crystal & symmetry & system & functional & remark & result & measured \\
\hline
monoclinic HfTi$_{3}$O$_{8}$ & Cm & - & DFT-PBEsol & - & volume 12.5 Å³ per atom & - \\
rhombohedral CdPbSeTe & R3m & - & MACE-MPA-0 (machine-learned potential) & without LO-TO splitting & highest zone-center phonon frequency 118 cm⁻¹ & - \\
orthorhombic RuFe$_{4}$ & Fmmm & [001]–[100] shear strain: +1.8% & DFT-PBEsol & - & density of states within about 0.2 eV of the Fermi level 0.975 states/eV per atom; spin polarisation near the Fermi level 14.18 %; largest spin moment on one atom 2.362 μB; energy relative to the unstrained cell 1.656 meV/atom; shear stress 2.528 GPa & - \\
ZrNb3Si4 & Pmm2 & - & PET-OMAD-S (machine-learned potential) & - & volume 16.2 Å³ per atom & - \\
B2 ZrRu & - & (001) biaxial strain, ε = +1.2% & DFT-PBEsol & - & calculated band gap 0.00 eV & - \\
rhombohedral TiSi$_{4}$C$_{5}$ & R3m & - & PET-OMat-S (machine-learned potential) & - & formation energy -0.18 eV per atom & - \\
monoclinic HfTi$_{2}$V$_{3}$N$_{6}$ & C2/m & -1% [001] uniaxial strain & DFT-r2SCAN & - & longest distance from Ti to its first shell of neighbours 2.143 Å; mean transverse strain 0.204 % & - \\
orthorhombic HfGeO$_{4}$ & Cmmm & constrained to the HfSiO$_{4}$ lattice & PW91 & - & mean electron effective mass 0.39 electron masses & - \\
hexagonal CSiO$_{4}$ & P6$_{3}$ & - & PBE+D3(BJ) & - & calculated band gap 6.06 eV & - \\
NiO & - & two-dimensional (2D) nanosheet & DFT-r2SCAN & doubtful & density of states within about 0.2 eV of the Fermi level 0.352 states/eV per atom & - \\
Ba4V7O16 & I-43m & - & PBE+U & - & formation energy -2.69 eV per atom & - \\
LiH & Fm-3m & -1% biaxial strain in the (001) plane & DFT-PBEsol & - & static dielectric constant 13.7 & unstrained LiH (Fm-3m): static permittivity = 13.2 (298 K, 6Li isotope) \\